compound; case; functional; remark; transition level above valence band of amorphous In3GaZn2O8 (+1/0) [eV]
oxygen vacancy near the a-HfO2/a-In3GaZn2O8 interface; a-In3GaZn2O8 side, 2.8 Å from interface 2, local coordination 3 In + 1 Zn; TASK; "one site in one model; a metastable level in HSE06; the glass itself may hold the carrier; the same calculation in HSE06 missed its lab check"; 1.35